t-ZrO$_{2}$ (110) slab in vacuum (P42/nmc, 6 cation layers), indexed using lattice parameters 3.6, 3.6 and 5.2 Å, 1×2 simulation cell, nothing adsorbed, symmetry-restricted geometry; r2SCAN+rVV10 (remark: not checked against measurements; keeps its phase only while its symmetry is held; the k-mesh can miss a band edge); electron affinity from the bulk CBM, averaged over both surfaces: 3.82 eV
a free-standing (001) film of 6 cation layers cut from tetragonal (P42/nmc) HfO2, indexed on a 3.6 × 3.6 × 5.2 Å cell, with 2 × (O added as a peroxide) on each face per 25 Å² cell; r2SCAN+rVV10 (remark: not checked against measurements; it may have no barrier to the lower form; only metastable; the k-mesh can miss a band edge); bulk-referenced EA on the higher-vacuum-level side of the slab: 4.24 eV; electron affinity χ of the lower-E$_{vac}$ face, referenced to the bulk conduction band minimum: 2.70 eV
m-Hf$_{0.5}$Zr$_{0.5}$O$_{2}$ (111) slab in vacuum (P21/c, 2 cation layers), alternating Hf and Zr planes, bare surfaces; r2SCAN+rVV10 (remark: not checked against measurements; the k-mesh can miss a band edge); electron affinity from the bulk CBM, averaged over both surfaces: 3.00 eV